According to DFT (r2SCAN), Sr2MnTeO6 (P21/c) has a theoretical density of 5.82 g/cc, an E_compound − E_competing phases of 40 meV per atom and a cohesive energy of 4.94 eV atom⁻¹. According to DFT-PBE, LaHoSeS2 (Pnma) has a theoretical density of 4.89 g/cc and an E_compound − E_competing phases of 39 meV per atom. At the DFT (r2SCAN) level, AlCoFe (Cmmm) shows a theoretical density of 6.66 g/cc, an E_compound − E_competing phases of 74 meV per atom, a cohesive energy of 4.63 eV atom⁻¹ and a N(E_F) of 0.47 per eV per atom. At the DFT-PBE level, Rh3ErB2 (P6/mmm) shows a theoretical density of 10.47 g/cc and a N(E_F) of 0.37 per eV per atom. When PdTe2 (P-3m1) is measured, the density is 8.29 g/cm³ (CdI2 type, polycrystal). According to DFT (r2SCAN), PdTe2 (P-3m1) has a theoretical density of 7.99 g/cc, an E_compound − E_competing phases of -61 meV per atom, a cohesive energy of 3.21 eV atom⁻¹ and a N(E_F) of 0.47 per eV per atom. At the DFT (r2SCAN) level, Mn3OC2N4 (R3m) shows a theoretical density of 3.72 g/cc and a cohesive energy of 5.28 eV atom⁻¹. Experiment gives Cu3AsSe4 (I-42m) a density of 5.61 g/cm³. According to r2SCAN+rVV10, famatinite-type Cu3AsSe4 has a theoretical density of 5.72 g/cc, an E_compound − E_competing phases of -17 meV per atom, a cohesive energy of 3.46 eV atom⁻¹ and a N(E_F) of 0.22 per eV per atom. At the r2SCAN+U level, FeMnLaSrO6 (R3) shows a theoretical density of 6.21 g/cc. At the DFT (r2SCAN) level, BeCo2Si (Fm-3m) shows a theoretical density of 6.85 g/cc, a cohesive energy of 4.98 eV atom⁻¹ and a N(E_F) of 0.277 per eV per atom. According to r2SCAN+rVV10, GdHSe2 (Cmc2_1) has a theoretical density of 4.92 g/cc, an E_compound − E_competing phases of 86 meV per atom and a cohesive energy of 4.31 eV atom⁻¹. At the DFT (r2SCAN) level, Ni2SrP2 (I4/mmm) shows a theoretical density of 5.27 g/cc, an E_compound − E_competing phases of -1 meV per atom, a cohesive energy of 4.45 eV atom⁻¹ and a N(E_F) of 0.59 per eV per atom. At the DFT (r2SCAN) level, BeMgO2 (Pna2_1) shows a theoretical density of 3.00 g/cc and an E_compound − E_competing phases of 104 meV per atom.